Fe10 Pb1 Sn1 [C2/m] was studied in MACE-MPA-0 (machine-learned potential), where its volume equals 13.4 Å³ per atom.
Al3 Ni2 [I4/mmm] was studied in PBEsol, where its volume equals 12.5 Å³ per atom.
Within MACE-MPA-0 (machine-learned potential), Co1 Mn1 Sn1 Ti1 [F-43m] is found to have a volume of 14.4 Å³ per atom.
Ta1 Te5 [Cmcm] was studied in r2SCAN+D3(BJ), where its volume equals 31.3 Å³ per atom.
Within PBEsol, Al4 As1 Ga1 Sb4 [Imm2] is found to have a volume of 27.8 Å³ per atom.
Within MACE-MPA-0 (machine-learned potential), As1 Ga4 N2 P1 [Cm] is found to have a volume of 16.7 Å³ per atom.
Within LDA, Ba2 O6 Sn1 Ti1 [Fm-3m] is found to have a volume of 12.9 Å³ per atom.
Within HSE06, SrYMg4Pt2 [Pm] is found to have a volume of 23.2 Å³ per atom.